pair of bare Ru(0001) and, as its reference, amorphous HfO₂ with 6.7 OH/nm², initial uptake of trichloro(cyclopentadienyl)hafnium with no inhibitor, at 10 Pa precursor; transition-state theory on optB88-vdW//r2SCAN+rVV10 (no better than guessing on published processes) (remark: r2SCAN+rVV10 missed its lab check on sticking probabilities; first steps on ideal surfaces, not a film's selectivity; one patch of a glass that a learned potential made; this approach missed its lab check on selectivity; uptake on HfO2 may be too high; uptake on Ru(0001) may be too high); log10 uptake rate on Ru(0001) minus log10 uptake rate on HfO₂ at 150 °C 0.0; log10 uptake rate on Ru(0001) minus log10 uptake rate on HfO₂ at 250 °C 0.0; log10 uptake rate on Ru(0001) minus log10 uptake rate on HfO₂ at 350 °C 0.0
amorphous ternary oxide containing gallium and zinc in a mole ratio of 1 to 5, Zn atom (with a share of the trapped electrons; neighbours O at 1.94, 2.00 and 2.16 Å; nearest metal Zn at 2.54 Å; 3.7 Å from the defect) at interstitial H (charge -1; as a hydroxyl; nearest metals Zn at 2.4 Å, Zn at 2.4 Å, Zn at 2.6 Å, Zn at 2.6 Å and Zn at 3.3 Å); r2SCAN (remark: such values missed their lab check; a learned potential made the glass; it may ionize in a larger cell; metals trap two of the electrons, and in HSE06 such forms are almost never as stable as charge +1; includes a lasting rearrangement of the glass); ⁶⁷Zn quadrupole coupling constant (C_Q) 18.5 MHz; EFG tensor asymmetry 0.87
β-Ga2O3 (C2/m), W on Ga's site, on the Ga site with 6 O neighbours at a mean 2.00 Å, net spin 1 μB at charge +2 and 2 μB at charge +1; DD-r2SCAN (remark: the carrier changes its orbital on the way; such barriers missed their lab check, and real ones can be far lower); Marcus barrier for electron capture in charge state +2 0.21 eV
gaseous BiPh, name: phenylbismuth; binary-encounter-Bethe (BEB) theory on Hartree-Fock orbitals with an ωB97M-V threshold (remark: not checked against measurements); k_ion (Maxwellian electrons, k_BT = 2 eV) 1.3e-15 m³/s; k_ion (Maxwellian electrons, k_BT = 3 eV) 7.3e-15 m³/s; k_ion (Maxwellian electrons, k_BT = 5 eV) 3.5e-14 m³/s; k_ion (Maxwellian electrons, k_BT = 10 eV) 1.5e-13 m³/s
gas-phase reaction PH3 → PH2 + H; PBE0-D3(BJ); P-H bond length to the leaving ligand in the reactant 1.419 angstrom; total WMBO to the leaving ligand 1.00; relaxed force constant of the bond that breaks 334 N/m; QTAIM charge of the leaving ligand in the reactant -0.50 e; ΔE_elec for dissociation into unrelaxed fragments 353 kJ/mol
surface reaction CH₃CHC* → CH₂CHC* + H* on the Ni-terminated δ-Ni₂Si(100) surface (axes b < a < c); r2SCAN+rVV10//rev-vdW-DF2 (remark: not checked against measurements); reaction energy E_rxn, non-interacting separate adsorbates 0.20 eV
amorphous In-Ga-Zn oxide (In:Ga:Zn = 2:1:2), In atom (neighbours O at 2.06, 2.11, 2.27 and 2.46 Å; H at 1.70 Å; nearest metal Ga at 3.28 Å; 1.7 Å from the defect) at an O vacancy holding one H (charge -1; as H on metal; the missing O was bonded to 3 In and 1 Ga; nearest metals Ga at 1.6 Å, In at 2.2 Å, In at 2.4 Å, In at 2.5 Å and Ga at 3.4 Å); r2SCAN (remark: such values missed their lab check, which had only other elements; a learned potential made the glass; it may ionize in a larger cell; metals trap two of the electrons, and in HSE06 such forms are almost never as stable as charge +1; includes a lasting rearrangement of the glass); ¹¹⁵In C_Q -501 MHz; EFG tensor asymmetry 0.51
a-InGaZnO (In:Ga:Zn = 1:3:6), Ga atom (neighbours O at 1.84, 1.84, 1.86 and 1.90 Å; nearest metal Ga at 3.05 Å), sample 3, generated by quenching, no defect introduced; r2SCAN (remark: not checked against measurements; a learned potential made the glass); initial-state contribution to the Ga 1s binding energy shift from the average over Ga atoms in the defect-free film -0.14 eV
monolayer SnSe (SnS type), at +2% strain along the zigzag axis with the other axis held, in a form with no polar shift, on the polar form's lattice; PBEsol (remark: not checked against measurements; the polar form is unstable); total-energy difference E − E(polar) 0.16 meV per 4-atom cell
Cl-terminated Si(001)-(2×1), reaction SiH4(g) + Cl* → SiH3* + HCl(g) (exchange with a surface group; the two bonds swap partners) at a surface Ge atom next to Ge, 2.36 nm² simulation cell; transition-state theory on HSE06-D3(BJ)//r2SCAN+rVV10 (remark: not checked against measurements; other bonds change too); log10 of the reaction rate per free site in s⁻¹ from the gas at 1 Torr and 400 °C -7.6; log10 of the reaction rate per free site in s⁻¹ from the gas at 1 Torr and 600 °C -5.1; log10 of the reaction rate per free site in s⁻¹ from the gas at 1 Torr and 800 °C -3.5; log10 of the reaction rate per free site in s⁻¹ from the gas at 1 Torr and 1000 °C -2.4
(0001)-oriented β-Si₃N₄ with 6.0 NH₂ and 6.0 NH surface species per nm², band of the bend of CH bonded to two C and Hf (the 5th highest in wavenumber of 5 such; 3 modes per cell) at the reacting site after the step N-H* + HfCp(NMe2)3 → N-Hf(C5H5)(NMe2)2* + HNMe2, slab model with a cell area of 1.5 nm²; r2SCAN+rVV10 (remark: such values missed their lab check in r2SCAN+rVV10; the product may have lower forms); min. harmonic freq. in the band 799 cm⁻¹; maximum harmonic wavenumber among the band's modes 817 cm⁻¹
the reaction CHCC(O)CHCCC* → CHCC(O)CHC* + C2* on Ir(211); r2SCAN+rVV10//rev-vdW-DF2 (remark: the same calculation in rev-vdW-DF2 missed its lab check); activation barrier relative to the adsorbed reactant 1.05 eV
bare Cu(111), trimethylamine adsorbed, 0.88 nm² cell, gas at 10 Pa; transition-state theory on optB88-vdW//r2SCAN+rVV10 (remark: not checked against measurements); log10 θ_eq of the intact molecule at 250 °C, neglecting reactions -4.6
SiO₂/Si₀.₇₅Ge₀.₂₅(001) with the substrate at its relaxed lattice constant, O atom (bonded to 2 Si at 1.61 Å with an angle of 164°; 5.8 Å into the amorphous SiO2 from the interface) in a stack; r2SCAN ΔSCF on HSE06 geometries (remark: atoms' shifts narrowly missed their lab check; one small model of the interface; the alloy is an ordered stand-in); O 1s chemical shift from the average binding energy in the bulk-like region of the amorphous SiO₂ -0.05 eV
amorphous In-Zn oxide (In:Zn = 5:1), O atom (bonded to 4 In; 2.95 Å from the defect) at interstitial H (charge +1; as a hydroxyl; nearest metals In at 2.6 Å, In at 2.7 Å, In at 2.9 Å, In at 3.0 Å and In at 3.2 Å); HSE06 on r2SCAN geometries (remark: such values missed their lab check; a learned potential made the glass); ¹⁷O C_Q 3.15 MHz
gas-phase reaction Hf(CH3O)(MeCp)2(CH3) + Si(NH2)4 → Hf(MeCp)2(CH3)(NH2) + Si(NH2)3(OCH3), second reactant: a molecular model of an amino group; surface modeled: silicon nitride; PW6B95-D3(BJ)//ωB97X-D3(BJ) (remark: not checked against measurements); molar reaction enthalpy Δ_rH at T = 298 K 19.3 kJ/mol
diamond(111), with one H on each top C atom, band of the skeletal bend at Mo bonded to C, Cl and two O (mixed with the Mo-Cl stretch of Cl bonded to Mo; one mode per cell) at the reacting site after the step C-H* + MoO2Cl2 → C-MoO2Cl* + HCl, 0.9 nm² cell; PBEsol (remark: the product may have lower forms; less sure, as it couples to atoms that were held); harmonic frequency ω 347 cm⁻¹
a-Al₂O₃ with an areal fluorine density of 7.2×10¹⁴ cm⁻², ligand transfer F* + AlCl(CH3)2 → Cl* + AlF(CH3)2, which hands Cl to a top Al atom (originally bonded to 2 O and 2 F), in-plane supercell area: 1.11 nm2; ωB97M-V//r2SCAN+rVV10 (remark: r2SCAN+rVV10 missed its lab check on barriers; a higher saddle may lie on the way; one patch of a glass that a learned potential made; the surface is metastable, as it has a lower form); intrinsic activation energy (relative to the adsorbed reactant) 0.78 eV; saddle-point energy relative to the separated reactants -1.18 eV; barrier for the reverse step, starting from the adsorbed products 0.06 eV; E_a,overall (largest rise from any state to a later one, incl. desorption) 1.94 eV
NH₂ on an initially clean (110) surface of InP, molecular adsorbate, areal density 0.68 nm⁻²; rev-vdW-DF2//r2SCAN+rVV10 (remark: the same calculation in r2SCAN+rVV10 missed its lab check); adsorption energy, negative when adsorption is favourable -1.88 eV
gas-phase dissociative electron attachment e⁻ + Ga(OEt)3 → Ga(OEt)2 + OEt⁻; B2GP-PLYP-D3(BJ)//ωB97X-D3(BJ) (remark: not checked against measurements); E_th (thermochemical, 0 K) 2.22 eV
NH3 adsorbed on Si-terminated tetragonal MoSi2(112); rev-vdW-DF2; ΔZPE_ads 0.11 eV; Bader charge on the adsorbate (net) 0.03 e; work function change upon adsorption at one adsorbate per 1.24 nm² -1.02 eV; wavenumber of the stiffest harmonic adsorbate mode 3418 cm⁻¹
H2O adsorbed on Al/Ir-terminated IrAl(110); detailed balance with unit sticking on rev-vdW-DF2 (remark: this method missed its lab check on binding energies); common logarithm of the desorption rate coefficient k_des in s⁻¹ at 200 °C 9.5; common logarithm of the desorption rate coefficient k_des in s⁻¹ at 300 °C 10.4; common logarithm of the desorption rate coefficient k_des in s⁻¹ at 400 °C 11.1
gas-phase reaction InCl3(AsH3) → InCl3 + AsH3; a collision-limit estimate on r2SCAN-D4//PBE0-D3(BJ) (remark: not checked against measurements); upper limit of log10 k∞ (k∞ in s⁻¹) at 200 °C 10.6; upper limit of log10 k∞ (k∞ in s⁻¹) at 300 °C 11.7; upper limit of log10 k∞ (k∞ in s⁻¹) at 400 °C 12.5
clean (100)-oriented TiN surface, reaction Ru(tmm)(CO)3 → Ru(tmm)(CO)2* + CO* (Ru(tmm)(CO)3 = tricarbonyl(trimethylenemethane)ruthenium) at a full inhibitor layer of butylphosphonic acid (bound by BuPO3H2 → PC4H10O3* + ½ H2; 5.6 per nm²), 1.78 nm² supercell, gas pressure 10 Pa; transition-state theory on optB88-vdW//r2SCAN+rVV10 (remark: not checked against measurements; a surface atom is drawn up, over an unknown barrier; from a constrained structure, not a true saddle; its electronic state is in doubt; with estimated vibrations); log k (base 10, k in s⁻¹) for the surface reaction from the adsorbed state at 250 °C -90.3